Formula	Case	Theory	Remark	Quadrupole coupling C_Q of ²H [MHz]	Field-gradient asymmetry η
a-InGaZnO$_4$ at a low density of 5.24 g/cm³	H atom (of a hydroxyl; nearest O at 0.968 and 2.37 Å; its O has Zn at 1.99 Å (which has 4 O), In at 2.19 Å (4 O)) at interstitial H (charge -1; as a hydroxyl; nearest metals In at 2.6 Å, Zn at 2.6 Å, Ga at 3.0 Å, Ga at 3.0 Å and Ga at 3.1 Å)	LAK on r2SCAN geometries	such values missed their lab check, which had only other elements; a learned potential made the glass; metals trap two of the electrons, and in HSE06 such forms are almost never as stable as charge +1	0.296	0.02